Computed values

When F in an interstitial position in Ni$_2$Si$_3$ [P6$_3$/mmc] is calculated with DFT (r2SCAN), the volume change on inserting one F atom is 16.0 Å3 and the change in total magnetic moment of the cell on adding one F atom is 0.00 μB.
We ran DFT (r2SCAN) on F in an interstitial position in Sn$_3$Fe$_2$Mn [Cmmm] and found that its volume change on inserting one F atom is 4.4 Å3 and its change in total magnetic moment of the cell on adding one F atom is -0.27 μB.
We ran r2SCAN+rVV10 on F in an interstitial position in Zn$_2$TeSe [P-4m2] and found that its volume change on inserting one F atom is 2.3 Å3 and its change in total magnetic moment of the cell on adding one F atom is 0.00 μB.
When interstitial F in Mn2Fe7 [P-3m1] is calculated with DFT (r2SCAN), the volume change on inserting one F atom is 13.6 Å3 and the change in total magnetic moment of the cell on adding one F atom is 1.51 μB.
We ran DFT (r2SCAN) on F in an interstitial position in Ni$_2$GeSi [P2$_1$/m] and found that its volume change on inserting one F atom is 16.4 Å3 and its change in total magnetic moment of the cell on adding one F atom is 0.00 μB.
When F in an interstitial position in CdO [Fm-3m] is calculated with DFT (r2SCAN), the volume change on inserting one F atom is 14.6 Å3 and the change in total magnetic moment of the cell on adding one F atom is 0.00 μB.
When F in an interstitial position in Pt$_{13}$B$_2$ [P-1] is calculated with DFT (r2SCAN), the volume change on inserting one F atom is 10.7 Å3 and the change in total magnetic moment of the cell on adding one F atom is 0.00 μB.
We ran DFT (r2SCAN) on F in an interstitial position in Ge$_3$Si$_{13}$ [P1] and found that its volume change on inserting one F atom is 11.6 Å3 and its change in total magnetic moment of the cell on adding one F atom is 0.00 μB.
We ran DFT (r2SCAN) on F in an interstitial position in PtNi$_7$Si$_8$ [P-1] and found that its volume change on inserting one F atom is 15.1 Å3 and its change in total magnetic moment of the cell on adding one F atom is 0.00 μB.